First-principles data

RhFr3H6 in No. 225
functional: DFT (r2SCAN)
mean Bader atomic volume of francium: 40.1 Å³
mean Bader atomic volume of rhodium: 19.1 Å³
mean Bader atomic volume of hydrogen: 10.2 Å³

Rh4TiCa2As3 in No. 115
functional: DFT (r2SCAN)
mean Bader atomic volume of calcium: 13.1 Å³
mean Bader atomic volume of titanium: 11.2 Å³
mean Bader atomic volume of rhodium: 20.3 Å³
mean Bader atomic volume of arsenic: 19.4 Å³